DFT results

When YFe2B2 [I4/mmm, No. 139] is calculated with DFT (r2SCAN), the absorption of a small sphere in water (400 to 700 nm) is 14 μm²/μm³ and the absorption of a small sphere in water (700 to 1350 nm) is 5.8 μm²/μm³.

When MgZn2Ga5 [Immm, No. 71] is calculated with DFT (r2SCAN), the absorption of a small sphere in water (400 to 700 nm) is 5.6 μm²/μm³ and the absorption of a small sphere in water (700 to 1350 nm) is 1.6 μm²/μm³.

When VRhIr6 [P4/mmm, No. 123] is calculated with DFT (r2SCAN), the absorption of a small sphere in water (400 to 700 nm) is 6.8 μm²/μm³ and the absorption of a small sphere in water (700 to 1350 nm) is 2.3 μm²/μm³.

When SrPtCu [Imma, No. 74] is calculated with DFT (r2SCAN), the absorption of a small sphere in water (400 to 700 nm) is 20 μm²/μm³ and the absorption of a small sphere in water (700 to 1350 nm) is 5.0 μm²/μm³.

We ran r²SCAN+rVV10 on Nb2IrS6 [C2/m, No. 12] and found that its absorption of a small sphere in water (400 to 700 nm) is 7.1 μm²/μm³ and its absorption of a small sphere in water (700 to 1350 nm) is 3.5 μm²/μm³.

When Ca2Ag4Zn5 [Fmmm, No. 69] is calculated with DFT (r2SCAN), the absorption of a small sphere in water (400 to 700 nm) is 26 μm²/μm³ and the absorption of a small sphere in water (700 to 1350 nm) is 4.3 μm²/μm³.

We ran DFT (r2SCAN) on CaMg2Al2 [I4/mmm, No. 139] and found that its absorption of a small sphere in water (400 to 700 nm) is 16 μm²/μm³ and its absorption of a small sphere in water (700 to 1350 nm) is 4.8 μm²/μm³.

We ran DFT (r2SCAN) on PtCu4Si [C2/m] and found that its absorption of a small sphere in water (400 to 700 nm) is 24 μm²/μm³ and its absorption of a small sphere in water (700 to 1350 nm) is 3.7 μm²/μm³.